Computed values

We ran r²SCAN on Ta4GaGeC2 [P-6m2] and found that its average Bader volume of Ta is 13.3 Å^3, its average Bader volume of Ga is 18.9 Å^3, its average Bader volume of Ge is 18.8 Å^3 and its average Bader volume of C is 11.2 Å^3.
We ran r²SCAN on Ba3Ag2Ga4 [C2/m, no. 12] and found that its average Bader volume of Ba is 31.5 Å^3, its average Bader volume of Ag is 27.8 Å^3 and its average Bader volume of Ga is 27.6 Å^3.
We ran r²SCAN on Nb5Si [Cmmm] and found that its average Bader volume of Nb is 16.9 Å^3 and its average Bader volume of Si is 18.9 Å^3.
We ran r²SCAN on Sr7V4Te12O41 [P-1, no. 2] and found that its average Bader volume of Sr is 16.7 Å^3, its average Bader volume of V is 7.7 Å^3, its average Bader volume of Te is 18.8 Å^3 and its average Bader volume of O is 15.8 Å^3.
When La3Au9In2 [Immm, no. 71] is calculated with r²SCAN, the average Bader volume of La is 21.9 Å^3, the average Bader volume of Au is 23.4 Å^3 and the average Bader volume of In is 19.1 Å^3.
We ran r²SCAN on Y2RuIn8 [P4/mmm, no. 123] and found that its average Bader volume of Y is 17.1 Å^3, its average Bader volume of Ru is 21.5 Å^3 and its average Bader volume of In is 25.3 Å^3.
We ran r²SCAN on CrCoNi [Imm2] and found that its average Bader volume of Cr is 10.2 Å^3, its average Bader volume of Co is 11.8 Å^3 and its average Bader volume of Ni is 11.9 Å^3.
We ran r²SCAN on CsHgF6 [C2/m, no. 12] and found that its average Bader volume of Cs is 36.8 Å^3, its average Bader volume of Hg is 12.5 Å^3 and its average Bader volume of F is 16.8 Å^3.
When magnesium [P63/mmc, no. 194] is calculated with r²SCAN, the average Bader volume of Mg is 21.5 Å^3.
When Nb3CrFe8 [R3m, no. 160] is calculated with r²SCAN, the average Bader volume of Nb is 14.9 Å^3, the average Bader volume of Cr is 12.6 Å^3 and the average Bader volume of Fe is 12.9 Å^3.
We ran r²SCAN on Sc4MgIr2Ga [R-3m, no. 166] and found that its average Bader volume of Sc is 11.1 Å^3, its average Bader volume of Mg is 6.8 Å^3, its average Bader volume of Ir is 35.7 Å^3 and its average Bader volume of Ga is 21.5 Å^3.
We ran r2SCAN+rVV10 on CsNaAl2I8 [P-3] and found that its average Bader volume of Cs is 43.3 Å^3, its average Bader volume of Na is 10.1 Å^3, its average Bader volume of Al is 6.8 Å^3 and its average Bader volume of I is 53.3 Å^3.
We ran r2SCAN+U on Ca2MnV2O8·2H2O [P-1, no. 2] and found that its average Bader volume of Ca is 11.9 Å^3, its average Bader volume of Mn is 9.9 Å^3, its average Bader volume of V is 7.4 Å^3, its average Bader volume of O is 15.2 Å^3 and its average Bader volume of H is 1.6 Å^3.
We ran r²SCAN on Ba2LaIrO6 [Fm-3m] and found that its average Bader volume of Ba is 24.0 Å^3, its average Bader volume of La is 17.1 Å^3, its average Bader volume of Ir is 11.0 Å^3 and its average Bader volume of O is 13.7 Å^3.
We ran r²SCAN on MgNb2Rh3Bi3 [Cc, no. 9] and found that its average Bader volume of Mg is 6.4 Å^3, its average Bader volume of Nb is 16.2 Å^3, its average Bader volume of Rh is 22.4 Å^3 and its average Bader volume of Bi is 27.4 Å^3.
When Sr2MgAl3Ge4 [P-4m2] is calculated with r²SCAN, the average Bader volume of Sr is 19.9 Å^3, the average Bader volume of Mg is 7.3 Å^3, the average Bader volume of Al is 12.3 Å^3 and the average Bader volume of Ge is 34.6 Å^3.